Simulation summary

| compound | system | functional | remark | result |
|---|---|---|---|---|
| the transition state of the gas-phase protolysis B(CH3)2(OH) + H2O → B(CH3)(OH)2 + CH4 | singlet path | ωB97X-D3(BJ) | - | absolute frequency of the imaginary mode 1397 cm^-1; boron–hydrogen interatomic distance for the additional bond joining the reactants 1.46 Å; Mayer bond order for the additional inter-reactant B-H bond 0.18; sum of Hirshfeld charges on the atoms of the first reactant -0.08 e |
| transition state of the gas-phase silylation Rh(EtCp)(cod) + SiH4 → Rh(SiH3)(cod) + EtCpH | singlet path, step 2 of 2; EtCpH: 1-ethylcyclopentadiene, cod: 1,5-cyclooctadiene | ωB97X-D3(BJ) | - | absolute frequency of the imaginary mode 812 cm^-1; rhodium–hydrogen interatomic distance for the additional bond joining the reactants 1.55 Å; Mayer bond order for the additional inter-reactant Rh-H bond 0.62; sum of Hirshfeld charges on the atoms of the first reactant 0.14 e |
| transition state of the gas-phase ligand exchange Ti(CH3)2Cp2 + SiH2Cl2 → Ti(CH3)Cp2Cl + SiH2ClCH3 | via the spin-singlet route | ωB97X-D3(BJ) | - | absolute frequency of the imaginary mode 96 cm^-1; sum of Hirshfeld charges on the atoms of the first reactant 0.55 e |
| transition state of the gas-phase abstraction Cu(dmap)2 + OH → Cu(CH3N(CH2)CH2CH(CH3)O)(dmap) + H2O | singlet path; dmap: 1-dimethylamino-2-propoxide | ωB97X-D3(BJ) | spin-contaminated | absolute frequency of the imaginary mode 1343 cm^-1; sum of Hirshfeld charges on the atoms of the first reactant 0.16 e; unsigned net spin population on reactant 1's atoms 0.59 |
| transition state of the gas-phase ligand exchange Ta((CH3)3CN)(N(CH3)2)3 + SiH2Cl2 → Ta((CH3)3CN)(N(CH3)2)2Cl + SiH2ClN(CH3)2 | step 2 of 2 on the singlet surface | ωB97X-D3(BJ) | - | absolute frequency of the imaginary mode 152 cm^-1; sum of Hirshfeld charges on the atoms of the first reactant 0.19 e |
| transition state of the gas-phase oxidative addition Rh(MeCp) + CH4 → RhH(MeCp)(CH3) | reaction path with spin multiplicity 3, step 2 of 2 | ωB97X-D3(BJ) | - | absolute frequency of the imaginary mode 277 cm^-1; sum of Hirshfeld charges on the atoms of the first reactant 0.15 e; total spin population on the atoms of the first reactant 1.80 |
| transition state of the gas-phase abstraction Ni(EtCp)2 + CH3 → Ni(cyclo[C(CHCH3)CHCHCHCH])(EtCp) + CH4 | on the doublet potential energy surface | ωB97X-D3(BJ) | spin-contaminated | absolute frequency of the imaginary mode 1406 cm^-1; sum of Hirshfeld charges on the atoms of the first reactant 0.02 e; total spin population on the atoms of the first reactant 1.58 |
| TS for gas-phase activation of HBr by Co(CO)2(NO) via oxidative addition to form CoHBr(CO)2(NO) | via the spin-singlet route | ωB97X-D3(BJ) | spin-contaminated | absolute frequency of the imaginary mode 572 cm^-1; sum of Hirshfeld charges on the atoms of the first reactant 0.14 e; unsigned net spin population on reactant 1's atoms 0.06 |
| transition state 2 of the Al(OH)2(H2O)-NHAl(OH)2(H2O) + HF2⁻ reaction in aqueous solution (Al–N scission, cluster model of AlN) | 3 further explicit waters, etchant at 1 mol/L, a path on which the metal first binds the new group; at this point: Al-F forms | B3LYP-D4/C-PCM | - | imaginary-mode frequency ν_i (magnitude) 107 cm^-1 |
| Al(C2H5)2(CH3O) + CH3OH → Al(C2H5)(CH3O)2 + C2H6 protolysis transition state in the gas phase | via the spin-singlet route | ωB97X-D3(BJ) | - | absolute frequency of the imaginary mode 1266 cm^-1; aluminum–hydrogen interatomic distance for the additional bond joining the reactants 1.79 Å; Mayer bond order for the additional inter-reactant Al-H bond 0.14; sum of Hirshfeld charges on the atoms of the first reactant -0.04 e |
| transition structure for gas-phase silyl-group transfer between CuI and Si2Cl6 to form Cu(SiCl3) and SiCl3I | via the spin-singlet route | ωB97X-D3(BJ) | - | absolute frequency of the imaginary mode 76 cm^-1; copper–silicon interatomic distance for the additional bond joining the reactants 2.29 Å; Mayer bond order for the additional inter-reactant Cu-Si bond 0.64; sum of Hirshfeld charges on the atoms of the first reactant 0.18 e |
| transition structure for gas-phase silyl-group transfer between NiCl2 and SiH2Cl2 to form Ni(SiHCl2)Cl and HCl | reaction in the triplet state | ωB97X-D3(BJ) | - | absolute frequency of the imaginary mode 511 cm^-1; nickel–chlorine interatomic distance for the additional bond joining the reactants 2.47 Å; Mayer bond order for the additional inter-reactant Ni-Cl bond 0.36; nickel–hydrogen interatomic distance for the additional bond joining the reactants 1.81 Å; Mayer bond order for the additional inter-reactant Ni-H bond 0.18; sum of Hirshfeld charges on the atoms of the first reactant -0.15 e |
| the first transition state in the aqueous cleavage of the Ti-O bond of Ti(OH)3-OTi(OH)3 (a cluster model of TiO2) by Cl⁻ | 3 further explicit waters, etchant at 1 mol/L, a path on which the metal first binds the new group; at this point: Ti-Cl forms | B3LYP-D4/C-PCM | - | imaginary-mode frequency ν_i (magnitude) 76 cm^-1 |
| transition structure for gas-phase silyl-group transfer between NbI5 and SiHCl3 to form Nb(SiCl3)I4 and HI | via the spin-singlet route | ωB97X-D3(BJ) | - | absolute frequency of the imaginary mode 64 cm^-1; niobium–chlorine interatomic distance for the additional bond joining the reactants 3.28 Å; Mayer bond order for the additional inter-reactant Nb-Cl bond 0.15; sum of Hirshfeld charges on the atoms of the first reactant 0.11 e |
| transition state of the gas-phase ligand exchange Pt(CH3)2(cod) + SiH(CH3)3 → PtH(CH3)(cod) + Si(CH3)4 | singlet path, step 1 of 2; cod: 1,5-cyclooctadiene | ωB97X-D3(BJ) | - | absolute frequency of the imaginary mode 80 cm^-1; platinum–silicon interatomic distance for the additional bond joining the reactants 2.81 Å; Mayer bond order for the additional inter-reactant Pt-Si bond 0.25; sum of Hirshfeld charges on the atoms of the first reactant -0.01 e |
| second transition state in the aqueous cleavage of the Ti-N bond of Ti(OH)3-NH2 (a cluster model of the oxidised surface of a nitride of Ti) by HO2⁻ (keeping its O-O bond) | 3 further explicit waters, etchant at 1 mol/L, a path on which the metal first binds the new group; at this point: Ti-N breaks | B3LYP-D4/C-PCM | - | imaginary-mode frequency ν_i (magnitude) 109 cm^-1 |
| transition state of the gas-phase protolysis Rh(EtCp)(chd) + PH3 → Rh(PH2)(chd) + EtCpH | singlet path; EtCpH: 1-ethylcyclopentadiene, chd: 1,3-cyclohexadiene | ωB97X-D3(BJ) | - | absolute frequency of the imaginary mode 1248 cm^-1; sum of Hirshfeld charges on the atoms of the first reactant 0.03 e |
| SiHCl(OH)2 + H2O → SiH(OH)3 + HCl protolysis transition state in the gas phase | via the spin-singlet route | ωB97X-D3(BJ) | - | absolute frequency of the imaginary mode 100 cm^-1; sum of Hirshfeld charges on the atoms of the first reactant -0.29 e |
| the transition state of the gas-phase insertion BBr3 + SiF2 → BBr2SiBrF2 | singlet path | ωB97X-D3(BJ) | - | absolute frequency of the imaginary mode 192 cm^-1; sum of Hirshfeld charges on the atoms of the first reactant 0.02 e |
| TS of the protolysis Al(CH3)2Cl(g) + HN(CH3)2(g) → Al(N(CH3)2)(CH3)Cl(g) + CH4(g) | via the spin-singlet route | ωB97X-D3(BJ) | - | absolute frequency of the imaginary mode 1481 cm^-1; aluminum–hydrogen interatomic distance for the additional bond joining the reactants 1.78 Å; Mayer bond order for the additional inter-reactant Al-H bond 0.19; sum of Hirshfeld charges on the atoms of the first reactant -0.04 e |
| TS for gas-phase activation of HF by Ru(CO)3 via oxidative addition to form RuHF(CO)3 | via the spin-singlet route | ωB97X-D3(BJ) | - | absolute frequency of the imaginary mode 1194 cm^-1; sum of Hirshfeld charges on the atoms of the first reactant 0.20 e |
| HfF4 + PH3 → Hf(PH2)F3 + HF protolysis transition state in the gas phase | via the spin-singlet route | ωB97X-D3(BJ) | - | absolute frequency of the imaginary mode 428 cm^-1; sum of Hirshfeld charges on the atoms of the first reactant -0.10 e |
| transition state of the gas-phase ligand exchange SiBr4 + Al(N(CH3)2)3 → SiBr3N(CH3)2 + Al(N(CH3)2)2Br | via the spin-singlet route | ωB97X-D3(BJ) | - | absolute frequency of the imaginary mode 98 cm^-1; sum of Hirshfeld charges on the atoms of the first reactant 0.19 e |
| abstraction saddle point of the gas-phase reaction IrH(PF3)4 + CH3 → Ir(PF3)4 + CH4 | on the doublet potential energy surface | ωB97X-D3(BJ) | - | absolute frequency of the imaginary mode 210 cm^-1; sum of Hirshfeld charges on the atoms of the first reactant -0.04 e; total spin population on the atoms of the first reactant 0.19 |
| transition state of the gas-phase protolysis NiCp2 + CH3C(O)OH → Ni(CH3C(O)O)Cp + CpH | reaction in the triplet state | ωB97X-D3(BJ) | - | absolute frequency of the imaginary mode 1372 cm^-1; sum of Hirshfeld charges on the atoms of the first reactant 0.12 e; total spin population on the atoms of the first reactant 1.94 |
| the transition state of the gas-phase oxidative addition Rh(C2H4)(acac) + CH4 → RhH(C2H4)(acac)(CH3) | singlet path; acac: acetylacetonate | ωB97X-D3(BJ) | - | absolute frequency of the imaginary mode 303 cm^-1; sum of Hirshfeld charges on the atoms of the first reactant 0.10 e |
| MoO(CH3O)3Cl + CH3OH → MoO(CH3O)4 + HCl protolysis transition state in the gas phase | via the spin-singlet route | ωB97X-D3(BJ) | - | absolute frequency of the imaginary mode 189 cm^-1; sum of Hirshfeld charges on the atoms of the first reactant 0.02 e |
| second transition state of F⁻ attack on the Ta2O5 model cluster TaO(OH)2-OTaO(OH)2 in aqueous solution (Ta–O cleavage pathway) | 3 further explicit waters, etchant at 1 mol/L, a path on which the metal first binds the new group; at this point: Ta-O breaks | B3LYP-D4/C-PCM | - | imaginary-mode frequency ν_i (magnitude) 42 cm^-1 |
| BBr3 + PH3 → BBr2PH2 + HBr protolysis transition state in the gas phase | via the spin-singlet route | ωB97X-D3(BJ) | - | absolute frequency of the imaginary mode 985 cm^-1; bromine–phosphorus interatomic distance for the additional bond joining the reactants 3.00 Å; Mayer bond order for the additional inter-reactant Br-P bond 0.13; sum of Hirshfeld charges on the atoms of the first reactant -0.22 e |
| transition state of the gas-phase ligand exchange Ni(CH2CHCH2)Cp + BCl3 → NiCpCl + BCl2CH2CHCH2 | step 1 of 2 on the singlet surface | ωB97X-D3(BJ) | spin-contaminated | absolute frequency of the imaginary mode 153 cm^-1; sum of Hirshfeld charges on the atoms of the first reactant 0.54 e; unsigned net spin population on reactant 1's atoms 0.01 |
| the transition state of the gas-phase protolysis Ta(N(CH3)2)5 + CH3OH → Ta(N(CH3)2)4(CH3O) + HN(CH3)2 | singlet path | ωB97X-D3(BJ) | - | absolute frequency of the imaginary mode 632 cm^-1; sum of Hirshfeld charges on the atoms of the first reactant -0.02 e |
| transition state of the gas-phase silylation Co(acac)2 + SiHCl3 → Co(SiCl3)(acac) + Hacac | quartet path; Hacac: acetylacetone (enol), acac: acetylacetonate | ωB97X-D3(BJ) | - | absolute frequency of the imaginary mode 1247 cm^-1; cobalt–hydrogen interatomic distance for the additional bond joining the reactants 1.82 Å; Mayer bond order for the additional inter-reactant Co-H bond 0.19; sum of Hirshfeld charges on the atoms of the first reactant 0.11 e; total spin population on the atoms of the first reactant 2.91 |